Q: What does harmonic transition-state theory on RPBE//rev-vdW-DF2 give for O loss from adsorbed HCO to give CH* and O* on the Co/Si termination of CoSi(100) in the presence of preadsorbed Si (13.7 atoms nm⁻²) (simulation cell of 1.17 nm² in the surface plane) (remark: the surface itself rearranges; the barrier may be far too high, as the path may not begin at the reactant's lowest pose)?
A: The log10 of the forward rate constant in s⁻¹ (200 °C) is -2.1, the log10 of the forward rate constant in s⁻¹ (300 °C) is 0.6 and the log10 of the forward rate constant in s⁻¹ (400 °C) is 2.5.

Q: What does harmonic transition-state theory on rev-vdW-DF2 give for C6* (chain) → 2 CCC* on Ru(0001) (chain-C6: a chain of bare carbon atoms) (remark: this method missed its lab check on barriers)?
A: The log10 of the forward rate constant in s⁻¹ (200 °C) is -0.3, the log10 of the forward rate constant in s⁻¹ (300 °C) is 1.8, the log10 of the forward rate constant in s⁻¹ (400 °C) is 3.3 and the log10 of the backward rate constant in s⁻¹ (300 °C, per site at unit coverages) is -1.0.

Q: What does harmonic transition-state theory on optB88-vdW//rev-vdW-DF2 give for Zn(C2H5)* + WCl5* → Zn(C2H5)Cl* + WCl4* on W(110) (remark: the same calculation in rev-vdW-DF2 missed its lab check on barriers; close to its periodic image, so may depend on the cell's size; only an estimate, as no saddle converged; a reactant or product has no intact minimum)?
A: The log10 of the forward rate constant in s⁻¹ (200 °C, per site at unit coverages) is 3.9, the log10 of the forward rate constant in s⁻¹ (300 °C, per site at unit coverages) is 5.3 and the log10 of the forward rate constant in s⁻¹ (400 °C, per site at unit coverages) is 6.3.

Task: estimate the harmonic transition-state theory on rev-vdW-DF2 result for the H-transfer step from adsorbed CH3C(O)NCH2 to the Cu(111) surface, CH3C(O)NCH2* → CH3C(O)NCH* + H* (remark: this method missed its lab check on barriers).
Answer: log10 of the forward rate constant in s⁻¹ (200 °C) 1.2, log10 of the forward rate constant in s⁻¹ (300 °C) 3.3, log10 of the forward rate constant in s⁻¹ (400 °C) 4.9, log10 of the backward rate constant in s⁻¹ (300 °C, per site at unit coverages) 8.7 and log10 of the reaction probability per collision from the gas (300 °C) -4.2

Task: estimate the harmonic transition-state theory on RPBE//rev-vdW-DF2 result for *CH3CHCH → *CH2CHCH + *H on NiSi2(111) (Si-terminated).
Answer: log10 of the forward rate constant in s⁻¹ (200 °C) -1.3, log10 of the forward rate constant in s⁻¹ (300 °C) 1.0, log10 of the forward rate constant in s⁻¹ (400 °C) 2.6 and log10 of the backward rate constant in s⁻¹ (300 °C, per site at unit coverages) 4.2

Task: estimate the harmonic transition-state theory on rev-vdW-DF2 result for the reaction Co(EtCp)* → Co* + (EtCp)* on Co(0001) (remark: this method missed its lab check on barriers; the saddle has no imaginary mode on a rigid slab).
Answer: log10 of the forward rate constant in s⁻¹ (200 °C) 6.3, log10 of the forward rate constant in s⁻¹ (300 °C) 7.3, log10 of the forward rate constant in s⁻¹ (400 °C) 8.0 and log10 of the backward rate constant in s⁻¹ (300 °C, per site at unit coverages) 8.8

Q: What does harmonic transition-state theory on optB88-vdW//rev-vdW-DF2 give for Ir(211): Ir(C2H4)(acac)* -> Ir(C2H4)* + acac* (acac: acetylacetonate) (remark: the same calculation in rev-vdW-DF2 missed its lab check on barriers)?
A: The log10 of the forward rate constant in s⁻¹ (200 °C) is 8.1, the log10 of the forward rate constant in s⁻¹ (300 °C) is 8.8, the log10 of the forward rate constant in s⁻¹ (400 °C) is 9.4 and the log10 of the backward rate constant in s⁻¹ (300 °C, per site at unit coverages) is 4.2.

Task: estimate the harmonic transition-state theory on rev-vdW-DF2 result for the reaction CH3CH* → CH3C* + H* on Al-terminated RuAl(100) (remark: this method missed its lab check on barriers).
Answer: log10 of the forward rate constant in s⁻¹ (200 °C) -1.2, log10 of the forward rate constant in s⁻¹ (300 °C) 1.2, log10 of the forward rate constant in s⁻¹ (400 °C) 3.0 and log10 of the backward rate constant in s⁻¹ (300 °C, per site at unit coverages) 6.8

Task: estimate the harmonic transition-state theory on rev-vdW-DF2 result for the reaction CH3NH2* → CH3* + NH2* on Si-terminated HfSi(210) (axes b < c < a) (remark: this method missed its lab check on barriers).
Answer: log10 of the forward rate constant in s⁻¹ (200 °C) -8.4, log10 of the forward rate constant in s⁻¹ (300 °C) -4.7, log10 of the forward rate constant in s⁻¹ (400 °C) -2.1, log10 of the backward rate constant in s⁻¹ (300 °C, per site at unit coverages) -4.1 and log10 of the reaction probability per collision from the gas (300 °C) -8.8

Q: What does harmonic transition-state theory on rev-vdW-DF2 give for the reaction H2* → 2 H* on Si-terminated tetragonal MoSi2(112) precovered with 16.9 F per nm² (simulation cell of 1.24 nm² in the surface plane) (remark: this method missed its lab check on clean surfaces' barriers; the surface itself rearranges; the barrier may be too high, as the path starts above the reactants' lowest state; the layer rearranges into a higher form than its reference, and a lower one may exist; may include a further rebuilding of the surface; the saddle is mainly another motion than the bond's breaking)?
A: The log10 of the forward rate constant in s⁻¹ (200 °C) is -2.8, the log10 of the forward rate constant in s⁻¹ (300 °C) is -0.4, the log10 of the forward rate constant in s⁻¹ (400 °C) is 1.2 and the log10 of the backward rate constant in s⁻¹ (300 °C, per site at unit coverages) is 3.0.

Q: What does harmonic transition-state theory on r2SCAN+rVV10//rev-vdW-DF2 give for the reaction AlH(hfac)* → Al(hfac)* + H* on Al-terminated θ-CuAl2(001) (hfac: hexafluoroacetylacetonate) (remark: the same calculation in rev-vdW-DF2 missed its lab check on barriers; the saddle has no imaginary mode on a rigid slab)?
A: The log10 of the forward rate constant in s⁻¹ (200 °C) is 0.8, the log10 of the forward rate constant in s⁻¹ (300 °C) is 2.9, the log10 of the forward rate constant in s⁻¹ (400 °C) is 4.5 and the log10 of the backward rate constant in s⁻¹ (300 °C, per site at unit coverages) is 8.7.

Task: estimate the harmonic transition-state theory on optB88-vdW//rev-vdW-DF2 result for the step in which adsorbed NH2 and adsorbed O react to give adsorbed NH and adsorbed OH on Al/Ni-terminated NiAl(110) (remark: the same calculation in rev-vdW-DF2 missed its lab check on barriers; a lower minimum lies just before the saddle).
Answer: log10 of the forward rate constant in s⁻¹ (200 °C, per site at unit coverages) 2.3, log10 of the forward rate constant in s⁻¹ (300 °C, per site at unit coverages) 4.1 and log10 of the forward rate constant in s⁻¹ (400 °C, per site at unit coverages) 5.5